Computed values

Q: What does r2SCAN+rVV10 give for rutile TiO2 ((110) film at +0.5% biaxial strain, space group Imma) (remark: not checked against measurements; its symmetry isn't settled)?
A: The share of O in the valence band edge is 0.97 and the share of Ti in the conduction band edge is 0.97.

Task: estimate the r2SCAN+rVV10 result for a cell of 16 MgO formula units in the NaCl structure with 4 Be substituting for Mg (disorder represented by one quasirandom cell (P1), (001) film with both in-plane strains at -2%) (remark: not checked against measurements).
Answer: share of O in the valence band edge 0.97, share of O in the conduction band edge 0.50, share of Mg in the conduction band edge 0.32 and share of Be in the conduction band edge 0.18

Task: estimate the r2SCAN+rVV10 result for perovskite-phase SrTiO3 with Ca occupying 7 of the Sr sites in 8 formula units (one quasi-random cell, stress-free, space group Pm) (remark: not checked against measurements).
Answer: share of O in the valence band edge 0.95 and share of Ti in the conduction band edge 0.94

Q: What does r2SCAN+rVV10 give for perovskite-phase SrTiO3 with Zr occupying 1 of the Ti sites in 4 formula units (P1, zero stress) (remark: not checked against measurements; its symmetry isn't settled)?
A: The share of O in the valence band edge is 0.98 and the share of Ti in the conduction band edge is 0.94.

Q: What does r2SCAN+rVV10 give for TiO2 (rutile phase, 8-f.u. supercell, 4 Ti replaced with Si) (single SQS, zero stress, space group Cm) (remark: not checked against measurements)?
A: The share of O in the valence band edge is 0.99, the share of Ti in the conduction band edge is 0.87 and the share of O in the conduction band edge is 0.10.

Task: estimate the r2SCAN+rVV10 result for the Sr2ZrO4 member of the Ruddlesden-Popper homologous series (space group P42/ncm, zero stress) (remark: not checked against measurements).
Answer: share of O in the valence band edge 0.94, share of Sr in the valence band edge 0.05, share of Zr in the conduction band edge 0.83 and share of Sr in the conduction band edge 0.14

Q: What does r2SCAN+rVV10 give for perovskite-phase BaTiO3 with 1 yttrium and 1 tantalum co-substituted for titanium in every 8 formula units (stress-free Cm structure, most stable atomic arrangement found) (remark: not checked against measurements)?
A: The share of O in the valence band edge is 0.99, the share of Ti in the conduction band edge is 0.77, the share of Ta in the conduction band edge is 0.14 and the share of O in the conduction band edge is 0.08.

Task: estimate the r2SCAN+rVV10 result for rutile-type TiO2 with 1 substitutional Al on the Ti sublattice and 1 interstitial H per 8-formula-unit cell (lowest-energy configuration found, (110) film coherently strained to SnO2, space group P1) (remark: not checked against measurements).
Answer: share of O in the valence band edge 0.98, share of Ti in the conduction band edge 0.95 and share of O in the conduction band edge 0.05

Task: estimate the r2SCAN+rVV10 result for rutile-structured TiO2 ((110) film strained 50% of the way to the lattice of SnO2, space group Ima2) (remark: not checked against measurements).
Answer: share of O in the valence band edge 0.99, share of Ti in the conduction band edge 0.95 and share of O in the conduction band edge 0.05

Q: What does r2SCAN+rVV10 give for perovskite-phase SrTiO3 with Ge occupying 1 of the Ti sites in 8 formula units (space group R-3, zero stress) (remark: not checked against measurements; its symmetry isn't settled)?
A: The share of O in the valence band edge is 0.98 and the share of Ti in the conduction band edge is 0.95.

Q: What does r2SCAN+rVV10 give for anatase TiO2 with 1 Al for Ti and 1 Ta for Ti in 8 formula units (lowest arrangement found, stress-free, space group P-42m) (remark: not checked against measurements)?
A: The share of O in the valence band edge is 0.97 and the share of Ti in the conduction band edge is 0.98.

Task: estimate the r2SCAN+rVV10 result for a cell of 16 MgO formula units in the NaCl structure with 2 Be substituting for Mg (disorder represented by one quasirandom cell (P1), (001) film with both in-plane strains at +1%) (remark: not checked against measurements).
Answer: share of O in the valence band edge 0.97, share of O in the conduction band edge 0.50, share of Mg in the conduction band edge 0.40 and share of Be in the conduction band edge 0.10

Q: What does r2SCAN+rVV10 give for a rutile cell of 8 TiO2 formula units with substitution of 1 W for Ti and 2 N for O (stress-free Cm structure, most stable atomic arrangement found) (remark: not checked against measurements)?
A: The share of O in the valence band edge is 0.76, the share of N in the valence band edge is 0.15, the share of Ti in the valence band edge is 0.05, the share of Ti in the conduction band edge is 0.87 and the share of W in the conduction band edge is 0.08.

Task: estimate the r2SCAN+rVV10 result for (Ga, Sb) co-doped rutile TiO2 with 1 Ga and 1 Sb on Ti sites in 8 formula units (stress-free Imm2 phase, lowest-energy configuration sampled) (remark: not checked against measurements).
Answer: share of O in the valence band edge 0.99, share of Ti in the conduction band edge 0.75, share of O in the conduction band edge 0.13, share of Ga in the conduction band edge 0.06 and share of Sb in the conduction band edge 0.06

Q: What does r2SCAN+rVV10 give for perovskite SrTiO3 with 2 Nb substituting for Ti and 1 Sr vacancy per 8 formula units (lowest in energy of the arrangements tried, cell shape and volume relaxed, space group P2) (remark: not checked against measurements)?
A: The share of O in the valence band edge is 0.98, the share of Ti in the conduction band edge is 0.66 and the share of Nb in the conduction band edge is 0.28.

Task: estimate the r2SCAN+rVV10 result for the 16-formula-unit anatase TiO2 cell containing 1 substitutional Ba_Ti and 2 interstitial H_i (lowest in energy of the arrangements tried, cell shape and volume relaxed, space group C2) (remark: not checked against measurements).
Answer: share of O in the valence band edge 0.97 and share of Ti in the conduction band edge 0.96

Q: What does r2SCAN+rVV10 give for the 16-formula-unit anatase TiO2 cell containing 1 substitutional Ga_Ti and 1 interstitial H_i (lowest in energy of the arrangements tried, cell shape and volume relaxed, space group P1) (remark: not checked against measurements)?
A: The share of O in the valence band edge is 0.97 and the share of Ti in the conduction band edge is 0.98.

Task: estimate the r2SCAN+rVV10 result for a (001) SrTiO3/BaTiO3 perovskite SL (1 and 1 cation planes in turn, stress-free, space group Cm) (remark: not checked against measurements).
Answer: share of O in the valence band edge 0.99, share of Ti in the conduction band edge 0.91 and share of O in the conduction band edge 0.07

Q: What does r2SCAN+rVV10 give for gallium-doped TiO2 anatase (2 Ga in place of titanium and 1 vacant oxygen site in 16 formula units) (most stable of the configurations tested, unstressed P2/m structure) (remark: not checked against measurements; its symmetry isn't settled)?
A: The share of O in the valence band edge is 0.96 and the share of Ti in the conduction band edge is 0.98.

Q: What does r2SCAN+rVV10 give for La/Al co-doped SrTiO3 perovskite (1 La replacing Sr and 1 Al replacing Ti per 4 f.u.) (lowest-energy arrangement considered, +2% biaxial epitaxial strain, (001) film, SG P1) (remark: not checked against measurements; for one orientation of the dopants)?
A: The share of O in the valence band edge is 0.97, the share of Ti in the conduction band edge is 0.92 and the share of O in the conduction band edge is 0.05.

Task: estimate the r2SCAN+rVV10 result for perovskite SrTiO3 with 1 Zn for Ti and 2 Ta for Ti in 4 formula units (lowest arrangement found, stress-free, space group P1) (remark: not checked against measurements).
Answer: share of O in the valence band edge 0.70, share of Zn in the valence band edge 0.26, share of Ti in the conduction band edge 0.66 and share of Ta in the conduction band edge 0.29

Q: What does r2SCAN+rVV10 give for (Ba, Ta) co-doped rutile TiO2 with 1 Ba and 2 Ta on Ti sites in 8 formula units (stress-free Cm structure, most stable atomic arrangement found) (remark: not checked against measurements; the rutile cell is probably only metastable; the rutile cell is partly reconstructed)?
A: The share of O in the valence band edge is 0.96, the share of Ti in the conduction band edge is 0.84, the share of Ta in the conduction band edge is 0.10 and the share of O in the conduction band edge is 0.06.

Task: estimate the r2SCAN+rVV10 result for a (110) superlattice of perovskite SrTiO3 and LaAlO3 (3 and 1 cation planes in turn, stress-free, space group Pmma) (remark: not checked against measurements).
Answer: share of O in the valence band edge 0.96, share of Ti in the conduction band edge 0.90 and share of O in the conduction band edge 0.06

Task: estimate the r2SCAN+rVV10 result for the 16-formula-unit rutile TiO2 cell containing 1 Be in place of Ti and 1 more in interstitial positions (most stable of the configurations tested, unstressed C2/m structure) (remark: not checked against measurements; the rutile cell is partly reconstructed; the rutile cell can't hold a distortion that may lower it).
Answer: share of O in the valence band edge 0.97, share of Ti in the conduction band edge 0.95 and share of O in the conduction band edge 0.05